Simulation summary

Crystal	Space group	System	Method	Remark	Result
zinc-blende SiGe	F-43m	Zn on Si's site, an ordered alloy, charge 0, spin 1, about C3v symmetry, nucleus: Zn with 4 Ge at 2.37 to 2.46 Å, part of the defect, 2.46 Å from the atom with the most spin	DD-PBE0 on HSE06 geometries	probably depends on the cell's size	net spin on the atom (in its Voronoi cell) 0.132 electrons
the reaction MoCp2Cl2* → MoCp2Cl* + Cl* on Mo(110) precovered with 11.4 Si per nm²	-	1.75 nm² cell	harmonic transition-state theory on optB88-vdW//rev-vdW-DF2	the same calculation in rev-vdW-DF2 missed its lab check on clean surfaces' barriers; the surface itself rearranges; may be too fast, as any rise to the separated fragments isn't counted	log10 of the forward rate constant in s⁻¹ (200 °C) 11.1; log10 of the forward rate constant in s⁻¹ (300 °C) 11.5; log10 of the forward rate constant in s⁻¹ (400 °C) 11.7
Pd atom inserted into amorphous Ta40W35Si25	-	atom relaxed after insertion at the largest voids, unweighted mean over sites	DFT (r2SCAN)	not checked against measurements; a learned potential made the glass; the glass settled further at some sites	solution energy (against bulk Pd) 0.17 eV
the reaction Ru(EtCp)2* + O* → Ru(cyclo[C(CH2CH3)CCHCHCH])(EtCp)* + OH* on Ru(10-15) precovered with 5.9 O per nm²	-	1.69 nm² cell	harmonic transition-state theory on RPBE//rev-vdW-DF2	the layer rearranges into a higher form than its reference, and a lower one may exist; an adsorbate's ring lies on the surface, and has nearly left its metal; an adsorbed state may be short-lived; the search may have missed a lower arrangement of the layer; may be too fast, as any rise to the separated fragments isn't counted	log10 of the forward rate constant in s⁻¹ (200 °C, per site at unit coverages) -10.0; log10 of the forward rate constant in s⁻¹ (300 °C, per site at unit coverages) -6.1; log10 of the forward rate constant in s⁻¹ (400 °C, per site at unit coverages) -3.3